DFT results

Compound  Space group  Theory  Result
AlLaS3  No. 33  r2SCAN shifted to the HSE06 gap  long-wavelength refractive index 2.35; electronic part of the relative permittivity (ε_el) 5.52; optical constant n at 589 nm 2.46; long-wavelength Δn 0.044; optical birefringence at 589 nm 0.051; reciprocal dispersive power 17
tricobalt tetrasulfide  No. 12  r2SCAN  Co 3d partial density of states at the Fermi level per eV per Co atom 0.28; S 3p partial density of states at the Fermi level per eV per S atom 0.12
C6H16Cl4CoN2  No. 15  HSE06  calculated electronic band gap 4.81 eV
Ti3Rh  Pm-3n  r2SCAN  wavelength of the dip in R(λ) 410 nm; R_min at the reflectivity dip 42 %